DFT results

Formula, Symmetry, Functional, Volume [Å³/atom]
ordered In0.5Ga0.5Se, "P4/mmm, tetragonal", PET-MAD-S 1.6 (machine-learned potential), 23.0